When AsBeCsO4 in Pna21 is calculated with DFT (r2SCAN), the mean electron effective mass is 0.50 m_e.

When O6Ra3Rh in C2/m is calculated with DFT (r2SCAN), the mean electron effective mass is 2.20 m_e.

When La2PmRb3Se6 in C2/m is calculated with r²SCAN+rVV10, the mean electron effective mass is 0.61 m_e.

We ran DFT (r2SCAN) on F6Mg2Sr in P-31m and found that its mean electron effective mass is 0.55 m_e.

We ran r²SCAN+rVV10 on BeHg2Te3 in Cmc21 and found that its mean electron effective mass is 0.09 m_e.

When Er2Na3O6Tm in C2/m is calculated with DFT (r2SCAN), the mean electron effective mass is 0.42 m_e.

We ran r²SCAN+U on Cs2Cu3F10Ni in P-1 and found that its mean electron effective mass is 5.90 m_e.

We ran DFT (r2SCAN) on AsBi2Mg6N in Fm-3m and found that its mean electron effective mass is 0.06 m_e.

We ran DFT (r2SCAN) on F4GaSn in C2/m and found that its mean electron effective mass is 0.95 m_e.

When Cl6GaNaRb2 in P-3m1 is calculated with r²SCAN+rVV10, the mean electron effective mass is 0.69 m_e.

We ran r²SCAN+rVV10 on LaRbSe4Si in P21/m and found that its mean electron effective mass is 1.10 m_e.

We ran DFT (r2SCAN) on Ba3IrO6 in Fm-3m and found that its mean electron effective mass is 1.00 m_e.

When C17H13NO in P-1 is calculated with r²SCAN+rVV10, the mean electron effective mass is 4.00 m_e.

We ran r²SCAN+rVV10 on PS3Se in P21/c and found that its mean electron effective mass is 0.72 m_e.

We ran DFT (r2SCAN) on BaN8Si6 in Imm2 and found that its mean electron effective mass is 1.30 m_e.

When O3ScY in Imma is calculated with DFT (r2SCAN), the mean electron effective mass is 0.81 m_e.

We ran DFT (r2SCAN) on La3NpO7 in P-1 and found that its mean electron effective mass is 30.00 m_e.

When F7K2Mn2Rb in I4/mmm is calculated with r²SCAN+U, the mean electron effective mass is 0.54 m_e.

We ran DFT (r2SCAN) on Na2CaNbF8 in I-4m2 and found that its mean electron effective mass is 17.00 m_e.

We ran r²SCAN+rVV10 on AlLa3Se7Zn in P63 and found that its mean electron effective mass is 1.00 m_e.

When Mn5Cr3O16 in Cm is calculated with r²SCAN+U, the mean electron effective mass is 3.70 m_e.

We ran DFT (r2SCAN) on K5TaO5 in C2/c and found that its mean electron effective mass is 0.58 m_e.

When MnSe4V2 in C2/m is calculated with DFT (r2SCAN), the mean electron effective mass is 4.40 m_e.

When Cm2TeS2 in P-3m1 is calculated with r²SCAN+rVV10, the mean electron effective mass is 1.50 m_e.